{"formula": "Pa(110) (I4/mmm) on an YB₆(111) (Pm3̄m) substrate", "xc": "r2SCAN+rVV10", "W_sep [J/m2]": 2.59, "shortest distance across the interface [Å]": 2.47, "ΔΦ (Pa relative to YB₆) [eV]": -0.76}
{"formula": "AgInSe₂(101) (I4̄2d) on a Si(110) (Fd3̄m) substrate", "xc": "r2SCAN+rVV10", "W_sep [J/m2]": 1.69, "shortest distance across the interface [Å]": 2.29, "interface dipole Δ [eV]": 0.15}
{"formula": "CoPt(101) (P4/mmm) on a LaMg₃(111) (Fm3̄m) substrate", "xc": "r2SCAN+rVV10", "W_sep [J/m2]": 3.15, "shortest distance across the interface [Å]": 2.56, "ΔΦ (CoPt relative to LaMg₃) [eV]": 1.41}
{"formula": "P-3m1 ZrTe2(0001) on I-42d ZnSiAs2(110)", "xc": "r2SCAN+rVV10", "remark": "this method failed a lab check: work of separation", "W_sep [J/m2]": 0.25}
{"formula": "Sc₃InN(110) (Pm3̄m) on a TaO₂(100) (P4₂/mnm) substrate", "xc": "r2SCAN+rVV10", "W_sep [J/m2]": 1.95, "shortest distance across the interface [Å]": 2.02, "ΔΦ (Sc₃InN relative to TaO₂) [eV]": -1.76}
{"formula": "YF₃(010) (Pnma) on a Zn₂SnO₄(100) (Imma) [spinel (110)] substrate", "xc": "r2SCAN+rVV10", "W_sep [J/m2]": 0.83, "shortest distance across the interface [Å]": 1.97, "interface dipole Δ [eV]": 0.28}
{"formula": "Zr(0001) (P6₃/mmc) on an YPt₃(111) (Pm3̄m) substrate", "xc": "r2SCAN+rVV10", "W_sep [J/m2]": 4.31, "shortest distance across the interface [Å]": 2.63, "ΔΦ (Zr relative to YPt₃) [eV]": -0.08}
{"formula": "AlP(110) (F4̄3m) on a SrZnO₂(101) (Pnma) substrate", "xc": "r2SCAN+rVV10", "W_sep [J/m2]": 0.96, "shortest distance across the interface [Å]": 1.80, "interface dipole Δ [eV]": 1.82}